Calculated properties

- ReSeTe in P6̄m2: PBE magnetic moment per atom 0.1 Bohr magnetons per atom